InAg2AlO4 (No. 164) by PBEsol => E_f -1.46 eV per atom
AuNb3Ta (No. 65) by PET-OMat-S (machine-learned potential) => E_f -0.07 eV per atom